Simulation summary

We ran PET-OMAD-S (machine-learned potential) on NbW4Mo in C2/m (at 6 GPa) and found that its volume is 15.6 Å³/atom.